| crystal | space group | theory | enthalpy of formation [eV per atom] |
|---|---|---|---|
| Hf₂RuIr | Fm-3m | r²SCAN | -0.90 |
| NaLi₂VO₄ | Pmn2₁ | r²SCAN | -2.49 |
| Ra2LaReO6 | Fm-3m | HSE06 | -2.57 |
| Li₂VIO₇ | P-1 | r2SCAN+U | -1.55 |
| (Se₄S₄)(Cl₂)₄ | I4 | r2SCAN+D4 | -0.06 |
| MnAgAs | P-62m | r²SCAN | -0.13 |
| V₂B₄O₁₁ | P1 | r2SCAN+U | -2.44 |
| CsAgSe | Cmcm | GGA-PBE | -0.71 |